Computed values

1. Pb2ZrSnO6 (P4mm, no. 99): MACE-MPA-0+D3(BJ) (machine-learned potential) volume 14.4 A^3/atom
2. Ge6Si3C (Cm, no. 8): LDA volume 19.1 A^3/atom